Calculated properties

## CdHg4S5 (#82)
HSE06 results
computed E_g: 0.72 eV

## GaSe (#216)
PBEsol results
computed E_g: 0.00 eV
experiment: GaSe (hexagonal layered): band gap 2.03 eV (direct)

## WCrO6 (#129)
LDA results
computed E_g: 0.00 eV

## BiNbO4 (Cmc21), -2% uniaxial strain along [100]
LDA results
computed E_g: 2.37 eV
experiment: unstrained BiNbO4 (phase not stated): band gap 2.6 eV

## WMo2Ni (#166)
HSE06 results
computed E_g: 0.00 eV

## Cd4SSe3 (#156)
HSE03 results
computed E_g: 1.48 eV

## Y2Cu2Se (P-6m2)
HSEsol results
computed E_g: 0.00 eV

## D019 V3Sn, (0001)-plane biaxial strain: -1.5%
LDA results
computed E_g: 0.00 eV
experiment: unstrained V3Sn (A15, Pm-3n): band gap 0 eV (a metal, no gap)